First-principles data

In4SnS4 (Pa-3) by DFT-HSE06 -> ΔHf -0.59 eV atom⁻¹
chalcopyrite MgSiP₂ by DFT-r2SCAN -> ΔHf -0.53 eV atom⁻¹
orthorhombic MnGeN₂ by r²SCANh -> ΔHf -0.46 eV atom⁻¹
Y3GaO6 (Ia-3), no spin by DFT-r2SCAN -> ΔHf -3.31 eV atom⁻¹
K₁₆TiSi₇Se₈S₁₆ (#8) by r²SCAN+rVV10 -> ΔHf -1.29 eV atom⁻¹
magnesium cadmium sulfide MgCdS₂ (#115) by r²SCAN+rVV10 -> ΔHf -1.21 eV atom⁻¹
lithium manganese tin chloride Li₂₄Mn₃SnCl₃₂ (#139) by r²SCAN+U -> ΔHf -1.93 eV atom⁻¹
Ti₄CO₅ (#12) by DFT-r2SCAN -> ΔHf -2.75 eV atom⁻¹
La₂MgAl₃ intermetallic (#166) by r²SCAN+rVV10 -> ΔHf -0.45 eV atom⁻¹
magnesium cadmium telluride MgCdTe₂ (#115) by r²SCAN+rVV10 -> ΔHf -0.77 eV atom⁻¹
PbCu₁₆B₁₅Se₃₂ (#82) by DFT-r2SCAN -> ΔHf -0.16 eV atom⁻¹
samarium gallium oxide Sm₃GaO₆ (#36) by r²SCAN+rVV10 -> ΔHf -3.43 eV atom⁻¹
Fe₉CoAl₄ intermetallic (#166) by DFT-r2SCAN -> ΔHf -0.18 eV atom⁻¹
Rb8Li8Mg7RuO16 (Cm) by DFT-r2SCAN -> ΔHf -1.96 eV atom⁻¹
tin oxide SnO (#31) by r²SCAN+rVV10 -> ΔHf -1.33 eV atom⁻¹; vs measured: SnO (P4/nmm): formation enthalpy -285.8 kJ/mol, or -1.481 eV/atom (298 K)
barium vanadium sulfide Ba₂VS₄ (#62) by r²SCAN+rVV10 -> ΔHf -1.91 eV atom⁻¹